Calculated properties

a-In–Ga–Zn–O with cation ratio In:Ga:Zn = 1:3:6, O atom (bonded to 1 Ga and 3 Zn; 3.46 Å from the defect) at an O vacancy holding one H (charge +1; as H on metal; the missing O was bonded to 2 Ga and 2 Zn; nearest metals Zn at 1.8 Å, Ga at 1.9 Å, Ga at 2.4 Å, Zn at 2.4 Å and Ga at 3.5 Å) | DFT-r2SCAN (remark: such values missed their lab check; a learned potential made the glass) | ¹⁷O quadrupole coupling C_Q (eQV_zz/h) 3.04 MHz | asymmetry η_Q of the quadrupole coupling tensor 0.55